Simulation summary

At the TASK level, V_O + S near the interface of o-Hf0.5Zr0.5O2(100) on amorphous SiO2 (orthorhombic Hf0.5Zr0.5O2 side, distance to interface 1 = 0.3 Å) (remark: one site in one model; the passivant doesn't stay bonded at the defect; the defect moves or rebonds away from this site; includes a wider rearrangement of the stack; its depth differs with its charge; the same calculation in HSE06 missed its lab check) shows a CTL (+5/+4) relative to the o-Hf0.5Zr0.5O2 VBM of 1.29 eV.
At the TASK level, an O vacancy with 2 N in place of 2 O beside it near the interface of orthorhombic Hf0.5Zr0.5O2(100) on amorphous Al2O3 (0.0 Å into the amorphous Al2O3 from interface 1) (remark: one site in one model; involves a charge at which two N have bonded as N2 or its anion; includes a wider rearrangement of the stack; the same calculation in HSE06 missed its lab check) shows a CTL (+4/+2) relative to the o-Hf0.5Zr0.5O2 VBM of 1.71 eV.